First-principles data

In experiments on Be2C (Fm-3m), the density is 2.44 g/cm³ (given as specific gravity) and the cohesive energy is 5.12 eV per atom (cubic, atomization energy from thermochemical data at 298 K). At the r²SCAN level, Be2C [Fm-3m] shows a ρ of 2.47 g cm⁻³, a formation energy with respect to competing phases of -289 meV/atom and an E_coh per atom of 5.36 eV atom⁻¹.

According to r²SCAN, Ag2S [No. 63] has a G-modulus of 9 GPa and a Young's modulus E of 26 GPa.

At the HSE06 level, KTaMoO6 [No. 9] shows a calculated minimum direct band gap of 3.71 eV, a calculated electronic band gap E_g with SOC included of 3.61 eV, a ρ of 4.79 g cm⁻³ and a formation energy with respect to competing phases of 13 meV/atom.

According to r²SCAN, a neutral nitrogen vacancy in Ca4TiN4 [No. 2] (nitrogen-rich environment) has a formation energy of 3.35 eV.

According to r²SCAN, the (010) facet of NiPt2 [No. 62] has a surface energy σ of 1.94 J/m^2.

At the r²SCAN level, FeNi7N [No. 51] shows a G-modulus of 72 GPa and a Young's modulus E of 193 GPa.

According to r2SCAN+rVV10, the (110) facet of Mg29Ga2Te32 [No. 111] has a surface energy σ of 0.48 J/m^2.

At the r²SCAN level, the (111) facet of MoSn15Ge16Si31As [No. 1] (remark: may be polar) shows a surface energy σ of 1.07 J/m^2.

At the r²SCAN level, the (100) facet of Ca3Sc4O9 [No. 38] shows a surface energy σ of 1.62 J/m^2.

According to r2SCAN+U, Y7Cu16TaO32 [No. 3] has a ρ of 6.45 g cm⁻³, a formation energy with respect to competing phases of 30 meV/atom and a DOS(E_F) of 0.14 per eV per atom.

At the r²SCAN level, the (10-10) facet of LiBa3SiTe4I3 [No. 173] shows a valence band maximum below the vacuum level of 4.81 eV.

According to r2SCAN+rVV10, CsAlSb4Si2Se12 [No. 112] has a ρ of 4.67 g cm⁻³, a formation energy with respect to competing phases of 30 meV/atom and an E_coh per atom of 3.43 eV atom⁻¹.